DFT results

We ran r2SCAN+D3(BJ) on HfVS2Se2 (Cm) and found that its lattice parameter a is 13.44 angstrom, its b lattice parameter is 3.522 angstrom and its c is 6.100 angstrom.

When the yttrium scandium indium nitride YSc$_{2}$InN$_{4}$ (Cmmm) is calculated with DFT (r2SCAN), the lattice parameter a is 6.508 angstrom, the b lattice parameter is 9.366 angstrom and the c is 3.296 angstrom.

We ran DFT (r2SCAN) on a substitutional La impurity at the Ca site ($\mathrm{La_{Ca}}$) in calcium copper oxide Ca$_{2}$CuO$_{3}$ (Immm) (1 in 10) and found that its lattice parameter a is 3.267 angstrom, its b lattice parameter is 3.815 angstrom, its c is 12.23 angstrom, its ⟨d⟩ from the doped site to its 7 NNs is 2.484 angstrom and its relative change in volume per atom is 2.493 %.

When MgPd4Sb (C2/m) is calculated with DFT (PBEsol), the lattice parameter a is 4.591 angstrom, the b lattice parameter is 9.049 angstrom and the c is 4.619 angstrom.

We ran DFT (r2SCAN) on Pb4SSe3 (P-1) and found that its lattice parameter a is 4.331 angstrom, its b lattice parameter is 7.504 angstrom and its c is 7.504 angstrom.

When a substitutional Mn impurity at the Ni site ($\mathrm{Mn_{Ni}}$) (next to 6 Te) in Ni$_{2}$SbTe$_{3}$ (P$\bar{3}$m1) (1 in 12) is calculated with DFT (r2SCAN), the lattice parameter a is 7.781 angstrom, the c is 5.316 angstrom, the ⟨d⟩ from the doped site to its 6 NNs is 2.776 angstrom and the relative change in volume per atom is 1.816 %.

When a (100) film of LaAu2ZnAl (about 8 Å thick) is calculated with DFT (PBEsol), the lattice parameter a is 4.276 angstrom, the b lattice parameter is 11.20 angstrom, the average nearest-neighbor distance is 2.655 angstrom and the geometric thickness (center to center of the outermost atoms) is 6.327 angstrom.

We ran DFT (PBEsol) on a substitutional Sc impurity at the vanadium site ($\mathrm{Sc_{V}}$) in magnesium vanadium oxide MgV$_{2}$O$_{6}$ (C2/m) (1 in 6) and found that its lattice parameter a is 9.946 angstrom, its b lattice parameter is 3.204 angstrom, its c is 7.654 angstrom, its ⟨d⟩ from the doped site to its 5 NNs is 2.038 angstrom and its relative change in volume per atom is 2.759 %.

When a substitutional Mo impurity at the Cu site ($\mathrm{Mo_{Cu}}$) in 3R-CuYO$_{2}$ (1 in 13) is calculated with hybrid DFT (HSE06), the lattice parameter a is 3.522 angstrom, the c is 17.22 angstrom, the ⟨d⟩ from the doped site to its 2 NNs is 2.059 angstrom and the relative change in volume per atom is 0.579 %.

We ran DFT (r2SCAN) on a substitutional Zn impurity at the As site ($\mathrm{Zn_{As}}$) (9-fold site) in calcium rhodium arsenide CaRh$_{6}$As$_{4}$ (P$\bar{6}$m2) (1 in 12) and found that its lattice parameter a is 7.226 angstrom, its c is 3.766 angstrom, its ⟨d⟩ from the doped site to its 9 NNs is 2.553 angstrom and its relative change in volume per atom is -0.249 %.

When the Pt-Ag-Cu compound PtAg$_{2}$Cu$_{3}$ (Pmmm) is calculated with DFT (r2SCAN), the lattice parameter a is 2.756 angstrom, the b lattice parameter is 3.729 angstrom and the c is 8.256 angstrom.

We ran DFT (r2SCAN) on a substitutional Si impurity at the Sn site ($\mathrm{Si_{Sn}}$) in chalcopyrite SnCdAs$_{2}$ (1 in 10) and found that its lattice parameter a is 6.118 angstrom, its c is 11.92 angstrom, its ⟨d⟩ from the doped site to its 4 NNs is 2.386 angstrom and its relative change in volume per atom is -1.858 %.

We ran DFT (r2SCAN) on NaTlS3 (Cm) and found that its lattice parameter a is 8.671 angstrom, its b lattice parameter is 7.079 angstrom and its c is 4.519 angstrom.

We ran DFT (r2SCAN) on a substitutional Bi impurity at the Y site ($\mathrm{Bi_{Y}}$) (next to 6 Se) in ordered YSe$_{0.75}$S$_{0.25}$ (Pm$\bar{3}$m) (1 in 16) and found that its lattice parameter a is 5.765 angstrom, its ⟨d⟩ from the doped site to its 6 NNs is 3.101 angstrom and its relative change in volume per atom is 3.172 %.

When a substitutional Ga impurity at the Zn site ($\mathrm{Ga_{Zn}}$) (site 1 of 2) in strontium zinc arsenide Sr$_{2}$Zn$_{2}$As$_{3}$ (C2/m) (1 in 12) is calculated with DFT (r2SCAN), the lattice parameter a is 16.21 angstrom, the b lattice parameter is 4.297 angstrom, the c is 11.98 angstrom, the ⟨d⟩ from the doped site to its 4 NNs is 2.539 angstrom and the relative change in volume per atom is 0.377 %.

We ran DFT (PBEsol) on the Sr-Ir-Zn compound SrIrZn$_{2}$ (R3m) and found that its lattice parameter a is 4.336 angstrom and its c is 15.88 angstrom.